Formula  Symmetry  Case  Functional  Remark  Direction-averaged in-plane stress σ_ip (positive for tension) [GPa]
GaCaSiH  P3m1  under biaxial strain of +3% in the (0001) plane  DFT (PBEsol)  doubtful  5.111
delafossite CuGaO2  R-3m  +2% biaxial strain in the (0001) plane  DFT-LDA  doubtful  5.438
zinc blende ZnS  -  under biaxial strain of +1.6% in the (001) plane  DFT (PBEsol)  doubtful  1.200
rock salt LiCl  -  +3% equibiaxial strain in (110), other strain components zero  r2SCAN meta-GGA  -  2.453